[r2SCAN+rVV10] MoN₂F₄ in P-1, under 1 GPa: mean atomic volume = 14.7 Å³/atom